Rh$_3$Ti [Pm$\bar{3}$m], bismuth replacing titanium (Bi$_\text{Ti}$), with 11.1% bismuth / HSE06 / density of states within about 0.4 eV of the Fermi level: 0.528 states/eV per atom
Ba$_2$O$_8$SrV$_2$ [R$\bar{3}$m], neutral native strontium interstitial (Sr$_\text{i}$), 26-atom host supercell / RS-DDH / computed widest gap near the Fermi level: 2.890 eV / net spin moment of the cell: 2 μB / largest spin moment on one atom: 0.935 μB
K3Ta2PbO9 [P-3m1], Y substituting for K (site 1 of 2), 1 in 6 / r2SCAN / substitution energy: -7.62 eV
Cd$_2$HgO$_3$ [Imm2], (010) surface, film 16.2 angstroms in thickness / LDA (remark: doubtful: the gap is so narrow that the bands may be crossed or inverted) / computed band gap: 0.05 eV